DFT results

Compound & System & Method & Remark & Result \\
\hline
TiO2(110) (rutile, initially clean) following 1:2 O-to-Cl exchange of 2.6 O/nm² & reaction O(surface) + Cl2(g) → 2 Cl(surface) + 1/2 O2(g), cell area 1.15 nm² & HSE06//r²SCAN+rVV10 & not checked against measurements; a rebuilt layer, which a real surface needn't reach; sensitive to the slab's thickness & mean differential reaction energy over the range from zero to this coverage -0.08 eV \\
mixed H/I-terminated Si(100)-(2×1), made from the one-H-per-dimer-atom surface by replacing 1.7 H per nm² with I & reaction H(surface) + HI(g) → I(surface) + H2(g), cell area 1.18 nm² & r²SCAN+rVV10 & this method missed its lab check on metals & mean differential reaction energy over the range from zero to this coverage -0.96 eV; mean reaction energy between 0.8 nm⁻² and this coverage -0.96 eV \\
initially bare Al(110), after adsorbing 1.1 O per nm² & reaction O(g) → O(surface), 0.90 nm² cell & r²SCAN+rVV10 & this method missed its lab check & mean differential reaction energy over the range from zero to this coverage -7.09 eV \\
Mo(100) slab, initially bare, with N surface coverage of 10.1 atoms per square nanometre & reaction N(g) → N(surface), cell area 0.79 nm² & r²SCAN+rVV10 & this method missed its lab check; a rebuilt layer, which a real surface needn't reach; r2SCAN+rVV10's magnetism here may be an artefact & mean differential reaction energy over the range from zero to this coverage -6.93 eV \\